Computed values

- C-type dysprosium sesquioxide, S replacing O (SO): HSE06 shortest S–O bond length, q = +6 1.52 Å, S off-site displacement, q = +6 2.40 Å, shortest S–O bond length, q = +4 1.61 Å, S off-site displacement, q = +4 2.20 Å, shortest S–O bond length, q = +2 1.70 Å, S off-site displacement, q = +2 1.34 Å
- alpha-quartz silicon(IV) oxide, S replacing O (SO): DD-RSH-CAM shortest S–O bond length, q = +2 1.67 Å, S off-site displacement, q = +2 1.10 Å, shortest S–Si bond length, q = +1 2.17 Å, S off-site displacement, q = +1 0.66 Å, shortest S–Si bond length, q = 0 2.06 Å, S off-site displacement, q = 0 0.65 Å
- sapphire (aluminum(III) oxide), S replacing O (SO): DD-RSH-CAM shortest S–O bond length, q = +4 1.58 Å, S off-site displacement, q = +4 1.29 Å, shortest S–O bond length, q = +2 1.68 Å, S off-site displacement, q = +2 0.41 Å, shortest S–Al bond length, q = 0 2.10 Å, S off-site displacement, q = 0 0.12 Å
- ordered Hf$_{0.5}$Zr$_{0.5}$O$_{2}$ (P2$_{1}$, no. 4), S replacing O (SO), an ordered alloy, on the 2a site with 2 Zr + 1 Hf + 1 O neighbours at a mean 2.21 Å: r2SCAN shortest S–O bond length, q = +4 1.59 Å, S off-site displacement, q = +4 1.21 Å
- cubic Sc2O3 (Ia-3), S on O's site: DD-RSH-CAM shortest S–O bond length, q = +6 1.48 Å, S off-site displacement, q = +6 1.81 Å, shortest S–O bond length, q = +4 1.58 Å, S off-site displacement, q = +4 1.87 Å, shortest S–O bond length, q = +2 1.66 Å, S off-site displacement, q = +2 0.81 Å
- α-beryllium monoxide, S replacing O (SO): r2SCAN shortest S–O bond length, q = +4 1.68 Å, S off-site displacement, q = +4 0.73 Å, shortest S–O bond length, q = +3 1.64 Å, S off-site displacement, q = +3 0.47 Å, shortest S–O bond length, q = +2 1.75 Å, S off-site displacement, q = +2 0.33 Å